DFT results

Crystal  Theory  Energy from the start [eV]
Si: the Si(001) surface with 2 Sn and 1 H added, structure b57126  r2SCAN meta-GGA  -0.68